First-principles data

Formula & Symmetry & Functional & ΔH$_f$ [eV/atom] \\
\hline
Bi$_2$TeF$_4$ & R-3m, #166 & r2SCAN & -1.92 \\